Formula  System  Method  Remark  Closest-approach distance r_min of the projectile to any chlorine atom [Å]  Closest-approach distance r_min of the projectile to any germanium atom [Å]  max. recoil energy (target Ge atoms) [eV]  max. recoil energy (target Cl atoms) [eV]
(100)-oriented Ge slab with a 2×1 reconstruction and every dimer atom singly terminated by Cl  one impact of a neutral 50 eV Ar atom, perpendicular impact 0.1 Å from the middle of the biggest gap between the top atoms, trajectory 0.09 Å from Ge 2.6 Å under the top and 1.91 Å from Ge 4.0 Å under the top, substrate T = 0 K  r²SCAN molecular dynamics  one trajectory, not a mean  2.76  1.34  35.53  0.23